First-principles data

compound & symmetry & case & theory & remark & calculated bandgap energy [eV] \\
\hline
In$_{2}$Sr$_{2}$Si$_{2}$PN$_{5}$ & #1 & - & DFT-HSE06 & - & 2.51 \\
Lu$_{3}$LaTe$_{4}$F$_{4}$ & #44 & - & DFT-HSE06 & - & 1.61 \\
ordered Ge$_{0.125}$Si$_{0.875}$ & #156 & -1% biaxial strain parallel to (10$\bar{1}$0) & TASK & - & 0.66 \\
Cd$_{2}$OSe & #43 & at the lattice parameters of Mn$_{2}$OSe & DFT-PBEsol & doubtful: it relaxed to a cell whose proportions differ from the given one's by over 8% & 0.33 \\